zircon-type BiVO4, uniaxial strain ε = -0.8% along [100] by HSE -> calculated minimum direct band gap 3.836 eV, strain-induced change in total energy 0.503 meV atom⁻¹, applied uniaxial stress (σ > 0 for tension) -1.407 GPa
MnVCo6Ga4 [C2/m] by r²SCAN+rVV10 (remark: doubtful) -> electronic density of states near the Fermi level (within about 0.4 eV) 0.488 states/eV per atom, DOS spin polarization near E_F 16.77 %, maximum spin magnetic moment on a single atom 3.303 μ_B, formation energy referenced to the Cmmm phases of MnCo3Ga2 and VCo3Ga2 -17.05 meV atom⁻¹
Na2ThP2 [P-3m1] by r²SCAN -> calculated bandgap 1.73 eV
ZrPtAl [P-62m] by PBEsol+SOC -> calculated bandgap 0.00 eV
EuOH [R-3m] by r²SCAN -> average volume per atom 13.6 Å³/atom
BaZnO2 [R-3m], external pressure of 1 GPa by PET-OMAD-S (machine-learned potential) -> average lattice thermal conductivity at 300 K 7.148 W/m-K, 300 K lattice thermal conductivity (LTC) transverse to the c axis 6.517 W/m-K, phonon thermal conductivity along the c-axis at 300 K 8.409 W/m-K, isotopically pure lattice thermal conductivity κ_pure at 300 K, averaged over x, y and z 7.198 W/m-K
Co3Pt6CuNi2 [C2/m] by MACE-MPA-0 (machine-learned potential) -> average volume per atom 13.8 Å³/atom
MgInBi [F-43m] by GGA-PBEsol (remark: without LO-TO splitting) -> highest optical phonon frequency at Γ 196 cm⁻¹
In4NP2As [Pmm2] by PET-OMAD-S (machine-learned potential) -> isotropic shear modulus μ (Hill approximation) 30.84 GPa, E_VRH 80.81 GPa, polycrystalline Poisson's ratio ν (Hill average) 0.310, Vickers hardness predicted by an empirical model 4.657 GPa, polycrystalline longitudinal elastic wave velocity v_l 4.523 km s⁻¹, transverse wave speed c_T in a polycrystalline solid 2.373 km s⁻¹
Ca2ZrFeO6 [Fm-3m], at the lattice parameters of Ba2ZrFeO6 by r²SCAN -> frequency of the lowest Γ-point optical mode (negative values denote imaginary frequencies) -176.2 cm⁻¹
hexagonal diamond Sn [P63/mmc] by r²SCAN (remark: without LO-TO splitting) -> highest optical phonon frequency at Γ 192 cm⁻¹; vs lab value: Sn (β-Sn, I41/amd): highest zone-centre phonon 126.6 cm⁻¹ (Γ5 mode, zero-pressure value of fit to pressure data, Raman spectroscopy)
NiAs-type MgSe by PET-OMAD-S (machine-learned potential) -> average volume per atom 20.3 Å³/atom